Computed values

We ran DFT (r2SCAN) on H_i near Al2O3/In-terminated InP(001) (1.5 Å into the InP from interface 2, the lower cation-terminated (001) face of InP against Al2O3, bonded to 1 P at charge +1, bonded to 2 In at charge -1) (remark: one site in one model; shallow levels aren't counted) and found that its stable charge across the gap of InP is 1 e.